First-principles data

compound, case, theory, remark, quadrupole interaction constant C_Q of the ⁷¹Ga nucleus [MHz], asymmetry parameter of the nuclear quadrupole interaction
Ga2O3 in the amorphous phase, "Ga atom (bonded to 4 O; 3.90 Å from the defect) at interstitial H (charge -1; as a hydroxyl; nearest metals Ga at 2.4 Å, Ga at 2.5 Å, Ga at 2.5 Å, Ga at 2.6 Å and Ga at 2.9 Å)", DFT-r2SCAN, "such values missed their lab check; a learned potential made the glass; metals trap two of the electrons, and in HSE06 such forms are almost never as stable as charge +1", 32.7, 0.18